Computed values

When Hf3SiO8 (I-42m) (gap: G0W0) is calculated with G₀W₀@r2SCAN, the minimum vertical gap from one-shot GW before the excitonic correction is 7.19 eV.

We ran G₀W₀@r2SCAN on anatase-type ZrO2 (I41/amd) (gap: G0W0) and found that its minimum vertical gap from one-shot GW before the excitonic correction is 6.43 eV.

We ran G₀W₀@r2SCAN on spinel ZnIn2O4 (Fd-3m) and found that its minimum vertical gap from one-shot GW before the excitonic correction is 3.36 eV.

When RbIF4 (I4/mcm) is calculated with G₀W₀@r2SCAN, the minimum vertical gap from one-shot GW before the excitonic correction is 7.10 eV.

We ran G₀W₀@r2SCAN on layered CoLiO2 (R-3m) and found that its minimum vertical gap from one-shot GW before the excitonic correction is 3.01 eV.

When SrSiN2 (P21/c) is calculated with G₀W₀@r2SCAN, the minimum vertical gap from one-shot GW before the excitonic correction is 4.73 eV.

We ran G₀W₀@r2SCAN on Nd4Sr3O9 (Cc) (remark: 4f levels left out) and found that its minimum vertical gap from one-shot GW before the excitonic correction is 6.10 eV.

We ran G₀W₀@r2SCAN on ordered Sn0.25Si0.75O2 (P3_221) (gap: G0W0) and found that its minimum vertical gap from one-shot GW before the excitonic correction is 7.33 eV.

We ran G₀W₀@r2SCAN on pyrite-type MgSe2 (Pa-3) and found that its minimum vertical gap from one-shot GW before the excitonic correction is 3.41 eV.

When rock-salt SrO (Fm-3m) is calculated with G₀W₀@r2SCAN, the minimum vertical gap from one-shot GW before the excitonic correction is 5.73 eV.